Calculated properties

Crystal & Symmetry & Case & Method & Remark & Result & measured \\
\hline
2H-tungsten ditelluride & - & - & vdW-DF2 & doubtful & electron band mass 0.47 m0 & - \\
BaSeS(010) surface & Cc & 7.4 Å thick film & PBE+D3 & - & calculated band-gap energy 1.07 eV & - \\
SnCu2MgSe4(100) surface & C2/m & 12.6 Å thick film & PBEsol & doubtful: it includes the strain energy of another functional's geometry & γ_surf 0.33 J/m² & - \\
CdCl2-type cobalt chloride & - & two-dimensional structure, 1-layer slab & WC & - & maximum atom-resolved spin moment 2.446 μB & - \\
germanium diselenide(110) surface & I-42d & 8.5 Å thick film & LDA & doubtful: it includes the strain energy of another functional's geometry & γ_surf 0.59 J/m² & - \\
La3YN4 & Pm-3m & - & MACE-MPA-0 (machine-learned potential) & doubtful: the cell and its end members may not have kept one structure & formation energy referenced to the Fm-3m phases of LaN and YN 55.69 meV per atom & - \\
In3Se2S & Cm & two-dimensional structure, 2-layer slab & optB88-vdW & - & CBM depth below vacuum 4.96 eV & - \\
WAs & P63mc & (10-10) surface, 10.5 Å film & r2SCAN+rVV10 & - & WF 4.50 eV & - \\
Ti3Co2NiGeSi2 & Pm & - & MACE-MPA-0 (machine-learned potential) & - & bulk modulus 181 GPa & - \\
PtNiGeSi & P21/m & (010) surface, 3.5 Å film & PBEsol & - & mean density of states in a window of roughly ±0.2 eV centred on E_F 0.400 states/eV per atom & - \\
tetragonal hafnium oxide & - & neutral point defect Li_{i}, periodic cell with 24 atoms & PBEsol & - & calculated widest band gap in the vicinity of the Fermi level 4.132 eV; calculated HOMO-LUMO gap 0.000 eV & undoped HfO2 (amorphous): band gap 5.7 eV (electron energy loss spectroscopy) \\
FeNiB2 & Pmn21 & (010) surface, 10.2 Å film & revPBE & doubtful & mean density of states in a window of roughly ±0.2 eV centred on E_F 0.633 states/eV per atom & - \\